Simulation summary

La2RuN3 (space group #71), C dopant on a N site (next to 2 Ru), 1 of 15 replaced by MACE-MPA-0 (machine-learned potential) → substitutional energy 1.5 eV
TaS2 (space group #166), Pt dopant on a Ta site, 1 of 8 replaced by rVV10 → substitutional energy 2.8 eV
Y8Ge5S (space group #82), Sb dopant on a Ge site (site 2 of 2), 1 of 10 replaced by BEEF-vdW (remark: doubtful: it includes the strain energy of another functional's geometry) → substitutional energy -0.1 eV
Ba3Ir4Ge4 (space group #121), Ru dopant on an Ir site, 1 of 12 replaced by DFT-PBEsol → substitutional energy 0.5 eV
PdSn4 (space group C2/m), Au substituting for Pd, 1 in 6 by rev-vdW-DF2 (remark: doubtful: it includes the strain energy of another functional's geometry) → substitutional energy 0.5 eV
Sn2CN2O (space group #56), Br dopant on an O site, 1 of 8 replaced by DFT-PBEsol → substitutional energy 3.5 eV
Ga7Te10 (space group #155), Zr dopant on a Ga site (site 1 of 3), 1 of 14 replaced by DFT-PBEsol → substitutional energy 0.8 eV
RuFeRhGa (space group #216), Ag dopant on a Ru site, 1 of 8 replaced by DFT-PBEsol → substitutional energy 0.8 eV
Ba2Au2SnAs (space group #187), Ge dopant on an As site, 1 of 4 replaced by vdW-DF3-opt2 (remark: doubtful: it includes the strain energy of another functional's geometry) → substitutional energy 0.8 eV
Nb4O5 (space group P42/nmc), Se substituting for O (site 1 of 2), 1 in 20 by DFT-r2SCAN → substitutional energy 5.7 eV
Ni3Au3Te8 (space group R-3m), Cu substituting for Au (6-fold site), 1 in 6 by r2SCAN+SOC (remark: doubtful: it includes the strain energy of another functional's geometry) → substitutional energy -0.1 eV
ScTl2BiS4 (space group #10), Se dopant on a S site (6-fold site), 1 of 16 replaced by MACE-MPA-0 (machine-learned potential) → substitutional energy 0.1 eV
lime (CaO), Sn dopant on a Ca site, 1 of 16 replaced by DFT-HSE06 (remark: doubtful: it includes the strain energy of another functional's geometry) → substitutional energy 4.9 eV
ZrMnFeP2 (space group I-4m2), Hf substituting for Zr, 1 in 5 by r2SCAN+SOC → substitutional energy 0.3 eV
Ti6CN2 (space group #136), As dopant on a N site, 1 of 8 replaced by DFT-r2SCAN → substitutional energy 4.5 eV
SrNiSiN (space group #129), C dopant on a N site, 1 of 8 replaced by DFT-r2SCAN → substitutional energy 3.1 eV